Calculated properties

Calculations on the elementary step SiCl4* → SiCl3* + Cl* on RuSi(110) (CsCl structure, Ru/Si termination) precovered with 14.4 Si nm⁻² (0.97 nm² surface supercell) with harmonic transition-state theory on r²SCAN+rVV10//rev-vdW-DF2 (remark: the same calculation in rev-vdW-DF2 missed its lab check on clean surfaces' barriers; the surface itself rearranges; DFT didn't follow the whole path) yield a log10 of the backward rate constant in s⁻¹ (300 °C, per site at unit coverages) of -2.3.

Calculations on the reaction Ru(PhEt)(chd)* → Ru(PhEt)* + chd* on Ru(10-11) (PhEt: ethylbenzene, chd: 1,3-cyclohexadiene) with harmonic transition-state theory on r²SCAN+rVV10//rev-vdW-DF2 (remark: the same calculation in rev-vdW-DF2 missed its lab check on barriers; only an estimate, as no saddle converged) yield a log10 of the backward rate constant in s⁻¹ (300 °C, per site at unit coverages) of -32.6 and a log10 of the reaction probability per collision from the gas (300 °C) of -0.3.

Calculations on CH3CH2OH* → CH3CH2O* + H* on Ir(111) precovered with 7.8 CO/nm² (1.03 nm² surface supercell) with harmonic transition-state theory on RPBE//rev-vdW-DF2 (remark: the layer rearranges into a higher form than its reference, and a lower one may exist) yield a log10 of the backward rate constant in s⁻¹ (300 °C, per site at unit coverages) of 9.3.

Calculations on the reaction Hf(NH3)Br3* → Hf(HBr)(NH2)Br2* on Hf/N-terminated HfN(100) with harmonic transition-state theory on rev-vdW-DF2 (remark: this method missed its lab check on barriers; a structure isn't fully relaxed; a bond is so stretched that an adsorbate may be little more than its pieces) yield a log10 of the backward rate constant in s⁻¹ (300 °C) of 7.4.

Calculations on HCOOH* → COOH* + H* on Cp-precovered Rh(111) (1.9 Cp/nm²) (1.57 nm² surface supercell) with harmonic transition-state theory on rev-vdW-DF2 (remark: this method missed its lab check on clean surfaces' barriers) yield a log10 of the backward rate constant in s⁻¹ (300 °C, per site at unit coverages) of 2.7.

Calculations on the surface step Si3H8* + F* → SiH3SiH2SiH2* + HF* on Si-terminated tetragonal WSi2(112) with 14.5 F per nm² already adsorbed (1.24 nm² surface supercell) with harmonic transition-state theory on optB88-vdW//rev-vdW-DF2 (remark: the same calculation in rev-vdW-DF2 missed its lab check on clean surfaces' barriers; the surface itself rearranges; the layer rearranges into a lower form than its reference; the layer rearranges into a higher form than its reference, and a lower one may exist; the layer has a lower arrangement that the search missed; may include a further rebuilding of the surface) yield a log10 of the backward rate constant in s⁻¹ (300 °C, per site at unit coverages) of -3.3.

Calculations on the reaction COH* → OH* + C* on Al-terminated D023-ZrAl3(110) with harmonic transition-state theory on optB88-vdW//rev-vdW-DF2 (remark: the same calculation in rev-vdW-DF2 missed its lab check on barriers) yield a log10 of the backward rate constant in s⁻¹ (300 °C, per site at unit coverages) of -5.9.

Calculations on N2H4* + F* → NH2NH* + HF* over Mo(321) at an F precoverage of 10.8 per nm² (1.11 nm² surface supercell) with harmonic transition-state theory on r²SCAN+rVV10//rev-vdW-DF2 (remark: the same calculation in rev-vdW-DF2 missed its lab check on clean surfaces' barriers) yield a log10 of the backward rate constant in s⁻¹ (300 °C, per site at unit coverages) of 8.2.

With harmonic transition-state theory on RPBE//rev-vdW-DF2, we obtain for the reaction SiH3CH3* → CH3* + SiH3* on the Co/Si termination of CoSi(100) precovered by iPr-amd at 1.3 per nm² (1.56 nm² cell, iPr-amd: N,N'-diisopropylacetamidinate) (remark: the barrier may be too high, as the path starts above the reactants' lowest state) a log10 of the backward rate constant in s⁻¹ (300 °C, per site at unit coverages) of 1.5 and a log10 of the reaction probability per collision from the gas (300 °C, if the layer doesn't block it) of -15.1.

With harmonic transition-state theory on optB88-vdW//rev-vdW-DF2, we obtain for CH2CHCHC* → CHCHCHC* + H* on Al/Cu-terminated θ-CuAl2(101) (remark: the same calculation in rev-vdW-DF2 missed its lab check on barriers) a log10 of the backward rate constant in s⁻¹ (300 °C, per site at unit coverages) of 6.4.

Calculations on the reaction H2* + Cl* → HCl* + H* on Ni-terminated δ-Ni2Si(100) (axes b < a < c) precovered with 5.7 Cl per nm² (1.05 nm² cell) with harmonic transition-state theory on r²SCAN+rVV10//rev-vdW-DF2 (remark: the same calculation in rev-vdW-DF2 missed its lab check on clean surfaces' barriers; an adsorbed state may be short-lived) yield a log10 of the backward rate constant in s⁻¹ (300 °C, per site at unit coverages) of 7.9.

With harmonic transition-state theory on optB88-vdW//rev-vdW-DF2, we obtain for the reaction Mo(C6H6)2* → Mo(C6H6)* + C6H6* on Mo/N-terminated β-Mo2N(001) (remark: the same calculation in rev-vdW-DF2 missed its lab check on barriers; the path may rise further; a lower path, on which other bonds change too, may exist; only an estimate, as no saddle converged) a log10 of the backward rate constant in s⁻¹ (300 °C, per site at unit coverages) of -21.8 and a log10 of the reaction probability per collision from the gas (300 °C) of -0.2.

With harmonic transition-state theory on RPBE//rev-vdW-DF2, we obtain for the elementary step SiH3SiH2SiH2* → SiH3SiH2* + SiH2* over Mo/Si-terminated MoSi2(110) (tetragonal phase) (remark: an adsorbate has partly split) a log10 of the backward rate constant in s⁻¹ (300 °C, per site at unit coverages) of 7.7.